Simulation summary

Compound, Space group, Functional, Remark, Enthalpy of mixing ΔH_mix from the P6̄2m end members Lu₃NiGa₂Ge₃ and Lu₃NiGa₂In₃ [meV/atom]
Lu3NiGa2InGe2, Amm2, DFT-HSE06, doubtful: it includes the strain energy of another functional's geometry, 8.787